formula; symmetry; system; method; remark; result
rock-salt Ga₀.₇₅Sc₀.₂₅N doped with 8.33 at.% Y (cation basis); -; stress-free, one quasi-random Ga32Sc12Y4N48 cell; r²SCAN+rVV10; -; volume per cation site 20.75 Å³
the gas-phase dissociative electron attachment e⁻ + Cu(acac)(NH3) → Cu(NH3) + acac⁻; -; acac: acetylacetonato; r²SCAN-D4//ωB97X-D3(BJ); not checked against measurements; thermochemical threshold energy at 0 K 1.36 eV
SiO2 on Si(001) (model 2); -; "Si atom (bonded to 3 Si at 2.35 to 2.39 Å; 0.0 Å from the defect's centre; 0.9 Å into the Si from the interface) at a Si dangling bond (backed by three Si, a centre of the Pb family) (charge -1; 0.9 Å into the Si from the interface) in a stack"; r²SCAN ΔSCF on HSE06 geometries; "atoms' shifts narrowly missed their lab check; one small model of the interface; the frozen core made Si's shifts 12% too large in test molecules"; core-level Si 2p binding-energy shift (relative to the mean line inside the Si without the defect) -1.48 eV
hydroxylated α-Al₂O₃(0001) surface with 15.3 bridging OH groups per nm²; -; band of the umbrella of CH3 bonded to N (2 modes per cell) at the reacting site after the step O-H* + SiMe2(NMe2)2 → O-SiMe2(NMe2)* + HNMe2, 1.4 nm² cell; r²SCAN+rVV10; "such values missed their lab check in r2SCAN+rVV10; the product may have lower forms"; "harmonic wavenumber of the band's lowest mode 1426 cm-1; harmonic wavenumber of the band's highest mode 1452 cm-1"
4H-CSi; -; F substituting for C (F_C), 4H polytype, charge +2, spin 1/2, on the quasi-cubic site of C, about Cs symmetry; HSE06; this charge is never the stable one; "net spin on all the C atoms 0.20 electrons; net spin on all the F atoms 0.12 electrons; net spin on all the Si atoms 0.68 electrons"
AlIr; Pm3̄m; interstitial Ir (Irᵢ); PBEsol + transition-state theory with r²SCAN vibrations; the same calculation in r2SCAN missed its lab check on diffusion in compounds; log10 of the defect's own diffusion coefficient in cm²/s at 300 °C -7.1
a-InGaZnO₄ (cooling rate 270 K/ps); -; "O atom (bonded to 2 In and 2 Zn; 3.30 Å from the defect) at an O vacancy holding one H (charge +1; as H on metal; the missing O was bonded to 2 In, 1 Ga and 1 Zn; nearest metals Ga at 1.8 Å, Zn at 2.2 Å, In at 2.6 Å, In at 2.8 Å and Ga at 3.3 Å)"; HSE06 on r²SCAN geometries; "such values missed their lab check; a learned potential made the glass"; quadrupole coupling C_Q of ¹⁷O -4.93 MHz
aqueous reaction Si(NHSiH₃)(OH)₂-NHSiH₃ + HF₂⁻ (Si–N scission, SiN_x cluster model); -; 3 further explicit waters, etchant at 1 mol/L, associative path; PBE0-D3(BJ)/SMD//B3LYP-D4; "this method missed its lab check; the change with temperature is unreliable; ωB97M-V's Si-N barriers are far below those from measured etch rates"; log10 of the Eyring rate per bond in s⁻¹ (80 °C, 1 mol/L of etchant) 2.4
wurtzite GaN; P63mc; interstitial N next to interstitial N, charge 0; r2SCAN; such values missed their lab check; "initial-state N 1s binding-energy shift from the perfect crystal (one atom 3.1 Å from the defect's centre, the lower in value of 2 sorts there) -0.35 eV; initial-state N 1s binding-energy shift from the perfect crystal (one atom 3.1 Å from the defect's centre, the higher in value of 2 sorts there) 0.19 eV; initial-state N 1s binding-energy shift from the perfect crystal (one atom 3.3 Å from the defect's centre) -0.17 eV"
m-ZrO₂ (1̄01) slab in vacuum (P21/c, 8 cation layers); -; at -1.5% biaxial strain, bare; HSE06 on r²SCAN+rVV10 geometries; "this method missed its lab check; the k-mesh can miss a band edge"; ionisation energy (from the bulk band edge, mean of both faces) 7.47 eV
Ca-Si co-doped wurtzite AlN with 25% Ca and 25% Si on the cation sites; -; stress-free, one quasi-random Al24Ca12Si12N48 cell, uniform polarization reversal through the layered hexagonal structure; r²SCAN+rVV10; -; "mean travel of the anions relative to the cations 1.138 Å; effective charge of an anion over its travel -3.04 e"
the Σ3 (552)/(112)[1-10] asymmetric tilt grain boundary in bcc Mo; -; -; RPBE; not checked against measurements; work of separation 3.84 J/m²